DFT results

DFT (r2SCAN) run on strontium calcium copper silicide (SrCa₂Cu₂Si₂) (space group R3̄m) finished: mean interband ε″ (800–2500 nm) = 9.4
DFT (r2SCAN) run on scandium silicide (ScSi₂) (space group C2/m) finished: mean interband ε″ (800–2500 nm) = 41
DFT (r2SCAN) run on CuAu5 (space group C2/m) finished: mean interband ε″ (800–2500 nm) = 7.4
r2SCAN+rVV10 run on intermetallic TiBi (space group P4/nmm) finished: mean interband ε″ (800–2500 nm) = 20
DFT (r2SCAN) run on intermetallic Ti₅MnGa₂ (space group I4/mmm) finished: mean interband ε″ (800–2500 nm) = 36
DFT (r2SCAN) run on Al₂PtPd₂IrTi₂ (space group P4̄m2) finished: mean interband ε″ (800–2500 nm) = 32
DFT (r2SCAN) run on MnNiZn (space group Imm2) finished: mean interband ε″ (800–2500 nm) = 9.3
DFT (r2SCAN) run on intermetallic Pd₆Ag₅Au (space group C2/m) finished: mean interband ε″ (800–2500 nm) = 24
DFT (r2SCAN) run on intermetallic YScPd₂ (space group P4/mmm) finished: mean interband ε″ (800–2500 nm) = 11
DFT (r2SCAN) run on intermetallic TbAl₃ (space group R3̄m) finished: mean interband ε″ (800–2500 nm) = 41
DFT (r2SCAN) run on intermetallic CrFeRh (space group I4mm) finished: mean interband ε″ (800–2500 nm) = 41
DFT (r2SCAN) run on intermetallic NbMoCo (space group Fddd) finished: mean interband ε″ (800–2500 nm) = 64
DFT (r2SCAN) run on lanthanum yttrium tantalum nitride (La₃Y₂TaN₆) (space group C2/m) finished: mean interband ε″ (800–2500 nm) = 6.2
DFT (r2SCAN) run on intermetallic RhCuAuIn (space group Pmmm) finished: mean interband ε″ (800–2500 nm) = 32
DFT (r2SCAN) run on intermetallic VRh₂Ir (space group Ama2) finished: mean interband ε″ (800–2500 nm) = 48
DFT (r2SCAN) run on intermetallic Y₃Rh₃In₂Sn (space group Amm2) finished: mean interband ε″ (800–2500 nm) = 38
DFT (r2SCAN) run on strontium rhodium germanide (Sr₂Rh₂Ge) (space group Fdd2) finished: mean interband ε″ (800–2500 nm) = 26
DFT (r2SCAN) run on zirconium oxide (Zr₂O) (space group P312) finished: mean interband ε″ (800–2500 nm) = 28
DFT (r2SCAN) run on intermetallic V₅W₅Cr₂ (space group C2/m) finished: mean interband ε″ (800–2500 nm) = 45
DFT (r2SCAN) run on samarium nickel antimonide (SmNi₂Sb₂) (space group P4/nmm) finished: mean interband ε″ (800–2500 nm) = 32
DFT (r2SCAN) run on palladium copper telluride (Pd₄Cu₃Te) (space group Fmmm) finished: mean interband ε″ (800–2500 nm) = 32
DFT (r2SCAN) run on scandium cobalt germanide (ScCo₄Ge₆) (space group I4̄2m) finished: mean interband ε″ (800–2500 nm) = 16
DFT (r2SCAN) run on intermetallic Sc₄Ni₂CuGa (space group R3̄m) finished: mean interband ε″ (800–2500 nm) = 25
DFT (r2SCAN) run on intermetallic Ca₄Pd₂PtAg (space group R3̄m) finished: mean interband ε″ (800–2500 nm) = 33